Crystal  Space group  System  Theory  Result
Ru6Pt  C2/m, monoclinic  neutral carbon interstitial, 35-atom cell  DFT-PBEsol  density of states within about 0.4 eV of the Fermi level 0.947 states/eV per atom
Nb2CuCS2  P3m1, trigonal  -  DFT-PBEsol  density of states within about 0.4 eV of the Fermi level 0.285 states/eV per atom
BaZn2Al2Ga3  Cm, monoclinic  -  HSEsol  density of states within about 0.4 eV of the Fermi level 0.221 states/eV per atom
CaPd4Ga2Al  R-3m, rhombohedral  neutral palladium vacancy (14-fold site), 32-atom cell  rev-vdW-DF2  density of states within about 0.4 eV of the Fermi level 0.380 states/eV per atom
YRh2Zn3  P6/mmm, hexagonal  -  WC  density of states within about 0.4 eV of the Fermi level 0.654 states/eV per atom
B2 TiRu  Pm-3m, cubic  -  DFT (LDA)  density of states within about 0.4 eV of the Fermi level 0.318 states/eV per atom
Hf2ZrTiSi8  C222  -  DFT (LDA)  density of states within about 0.4 eV of the Fermi level 0.344 states/eV per atom
A15 V3Sn  -  substitutional titanium on the tin site, 25% Ti  DFT (LDA)  density of states within about 0.4 eV of the Fermi level 1.198 states/eV per atom
Y6PAs5  C2/m, monoclinic  neutral arsenic vacancy (site 1 of 3), 36-atom cell  DFT-PBEsol  density of states within about 0.4 eV of the Fermi level 0.222 states/eV per atom
Pt7Ag5  Pmm2, orthorhombic  substitutional gold on the platinum site (site 1 of 5), 1 in 21  DFT (r2SCAN)  density of states within about 0.4 eV of the Fermi level 0.659 states/eV per atom
tin telluride (SnTe)  P-3m1, trigonal  neutral tin vacancy, 36-atom cell  r2SCAN+SOC  density of states within about 0.4 eV of the Fermi level 0.231 states/eV per atom
Zr2WTi2C5  R3m, rhombohedral  -  SOGGA  density of states within about 0.4 eV of the Fermi level 0.263 states/eV per atom
YZrZn  Cmcm  -  DFT (r2SCAN)  density of states within about 0.4 eV of the Fermi level 0.776 states/eV per atom
MoCo2Ni  I-4m2  -  DFT-PBEsol  density of states within about 0.4 eV of the Fermi level 1.119 states/eV per atom; spin polarisation near the Fermi level -27.00 %; largest spin moment on one atom 0.716 μB
HfTiW14  Cmmm, orthorhombic  neutral tungsten vacancy (site 2 of 6), 32-atom cell  hybrid DFT (HSE06)  density of states within about 0.4 eV of the Fermi level 0.473 states/eV per atom
Cu2HgGeSe2Te2  C2  Tl substituting for Hg, 1 in 4  r2SCAN+SOC  density of states within about 0.4 eV of the Fermi level 0.115 states/eV per atom